DFT results

hybrid DFT (HSE06) gives tetragonal InGaAl₂N₄ [P-42m, #111] (+1% equibiaxial strain in (001)) a theoretical smallest direct gap of 3.099 eV. vdW-DF3-opt1 gives monoclinic NbCdBr₄ [C2/m, #12] (keeping the NbCdI₄ lattice) a density of states within about 0.2 eV of the Fermi level of 0.668 states/eV per atom.